First-principles data

We ran PET-OMat-S (machine-learned potential) on MoLi7 (space group Fm-3m) and found that its ΔHf is 0.37 eV per atom.

We ran PET-OMAD-S (machine-learned potential) on Ti2P4Te (space group P-6m2) and found that its bulk modulus B0 is 73 GPa.

When ZnFeO2 (space group P4/mmm) is calculated with AM05, the total magnetic moment per atom is 0.77 μB per atom.

When TaN (space group I41md) (+2% biaxial strain in the (001) plane, other dimensions held) is calculated with GLLB-SC, the computed E_gap is 1.10 eV. Experimentally, unstrained TaN (ε, hexagonal B35) has a band gap of 0 eV (a metal, no gap).

When VHf2NbC4 (space group Pmmm) (-2% equibiaxial strain in (001)) is calculated with GGA-PBEsol, the D(E) averaged from about 0.2 eV below to about 0.2 eV above EF is 0.361 states/eV per atom, the elastic strain energy is 18.16 meV per atom and the average in-plane stress (tensile positive) is -13.01 GPa.

We ran optB88-vdW on a 2D sheet of In2Sb2STe5 (remark: doubtful) and found that its valence band maximum below the vacuum level is 5.66 eV.

We ran WC+SOC on CsCl-type ruthenium aluminide (+0.75% equibiaxial strain in (111)) and found that its D(E) averaged from about 0.2 eV below to about 0.2 eV above EF is 0.781 states/eV per atom and its average vF is 5.523 10⁵ m/s.

We ran MACE-MPA-0 (machine-learned potential) on ScSr2TaO6 (space group Pmm2) and found that its lowest q = 0 optical phonon frequency ν_opt (minus sign if imaginary) is -56.06 1/cm.

When Cs2HgSe (space group Fm-3m) (on the lattice of Cs2HgTe) is calculated with GGA-PBEsol, the bulk modulus B0 is 8 GPa.

When rutile TiO2 (space group P42/mnm) (-2% uniaxial strain along [001]) is calculated with GFN1-xTB (tight binding), the lowest q = 0 optical phonon frequency ν_opt (minus sign if imaginary) is -141.9 1/cm.

We ran PBEsol+D3(BJ) on 2H-lead iodide (-2.4% equibiaxial strain in (0001)) and found that its computed E_gap is 1.93 eV. Experiment gives unstrained PbI2 (P-3m1) a band gap of 2.52 eV (bulk crystal).

When ordered AlP0.5As0.5 (space group P-4m2) is calculated with LDA, the computed E_gap is 1.15 eV.